cubic InP (space group F$\bar{4}$3m), Si-on-In substitution complexed with a vacancy on the In sublattice (Si$_{In}$–V$_{In}$), charge -1, spin 1/2, about C1 symmetry, nucleus: P with 4 In at 2.56 to 2.57 Å, 4.09 Å from the atom with the most spin
functional: HSE06
remark: the isotropic part lacks core polarization
³¹P HFC A$_{xx}$ (principal value of smallest magnitude): 16.2 MHz
³¹P A-tensor principal component of second-largest magnitude: 16.8 MHz
largest-magnitude principal value of the ³¹P hyperfine tensor: 62.2 MHz

3C-GaP, Si-on-Ga substitution complexed with a vacancy on the P sublattice (Si$_{Ga}$–V$_{P}$), charge -1, spin 1/2, about C1 symmetry, nucleus: P with 4 Ga at 2.35 to 2.41 Å, 2.41 Å from the atom with the most spin
functional: HSE06
remark: a lower, rearranged state exists; the isotropic part lacks core polarization
³¹P HFC A$_{xx}$ (principal value of smallest magnitude): 135 MHz
³¹P A-tensor principal component of second-largest magnitude: 138 MHz
largest-magnitude principal value of the ³¹P hyperfine tensor: 195 MHz